Simulation summary

1. CsTlP2S6 (Imm2), (100) surface, 14.2 Å film: DFT-PBEsol conduction band minimum below the vacuum level 4.01 eV
2. ScAlCTe(11-20) surface (R3m), t_film = 15.2 Å: HSE03 computed lowest direct bandgap 0.959 eV
3. InGaAsSb (R3m), Ti substituting for In, 1 in 7: SevenNet-0 (machine-learned potential) ΔE_sub -0.18 eV
4. CdZnSe2 (R3m), (11-20) surface, 6.2 Å film: HSE06@PBE ionization potential (IP) 6.27 eV